{"compound": "orthorhombic SnAg2Se3", "space_group": "Fdd2", "system": "neutral Se-site vacancy (site 1 of 3), supercell size: 24 atoms, reference: pure elements", "method": "PET-OMat-S (machine-learned potential)", "formation enthalpy [eV]": 1.3}